First-principles data

| Compound | Symmetry | Case | Method | Remark | Result | experimental value |
|---|---|---|---|---|---|---|
| WRu₂Ga (110) | P4/mmm | 8.4 Å thick film | r2SCAN+SOC | - | calculated E_gap 0.00 eV | - |
| ordered ZrPdCuGa₀.₅Al₀.₂₅In₀.₂₅ | I4̄2m | - | SevenNet-l3i5 (machine-learned potential) | - | polycrystalline shear wave velocity 1.566 km s⁻¹; θD^el 208.3 K | - |
| Ba₅SrZrO₈ | Immm | - | HSE | - | mixing enthalpy with respect to Fm3̄m Sr₆ZrO₈ and Fm3̄m Ba₆ZrO₈ 11.04 meV atom⁻¹ | - |
| Zr2GaSe3S | C2/m | - | GGA-PBEsol | - | DOS near EF (about ±0.4 eV) 0.340 states/eV per atom; mixing enthalpy with respect to P2/m Zr₂GaSe₄ and P2/m Zr₂GaS₄ 4.477 meV atom⁻¹ | - |
| GaP (100) | P4₂/mnm | 13.3 Å thick film | MVS | - | valence band maximum below the vacuum level 5.94 eV | GaP (F-43m): ionisation energy 5.65 eV ((100) face, cleaned and annealed surface, UV photoemission) |
| MoRu₄Al₃ | P4/mmm | - | r2SCAN+D3(BJ) | - | DOS near EF (about ±0.4 eV) 0.383 states/eV per atom | - |
| Ba₃Ag₄Sn₂ (010) | C2/m | 7.2 Å thick film | DFT-LDA | - | DOS near EF (about ±0.2 eV) 0.633 states/eV per atom | - |
| Sc2STe2 | Cm | sheet, 2 layers | r2SCAN+D3(BJ) | doubtful | conduction band minimum below the vacuum level 4.96 eV | - |
| ordered AlP₀.₂₅As₀.₂₅Sb₀.₅ (112̄0) | P3m1 | 8.3 Å thick film | r²SCAN | - | conduction band minimum below the vacuum level 3.79 eV | - |
| GaBr₂ | - | (001) film, around 10 angstroms thick, outermost bromine swapped out for iodine | rev-vdW-DF2 | - | calculated E_gap 2.48 eV | - |
| AuCoS₂ | P2/c | - | MACE-MPA-0 (machine-learned potential) | - | ΔEf -0.26 eV per atom | - |
| Ca₂MoN₃ (100) | P1̄ | 9.8 Å thick film | r²SCAN | - | specific surface energy 1.12 J/m2 | - |